Simulation summary

Crystal; System; Method; Remark; Energy relative to AbA BaaB stacking [meV per unit cell]; van der Waals gap (distance between facing atomic planes) [Å]; ΔV (top vacuum − bottom vacuum) [mV]; Interlayer shear mode frequency in the rigid-layer approximation [cm⁻¹]; Rigid-layer compressional mode frequency [cm⁻¹]; Electron transfer from the bottom layer to the top layer [×10¹² cm⁻²]
an antiparallel bilayer of GaS on H-MoTe2 in AbA CbbC stacking; sites lettered from the bottom, anions in capitals, strained to a common lattice; r²SCAN+rVV10; not checked against measurements; 13.47; 3.455; 39.6; 12.4; 25.0; -0.53